* HfGe3O8 (#65): PET-OMat-S (machine-learned potential) V/N 10.5 Å^3/atom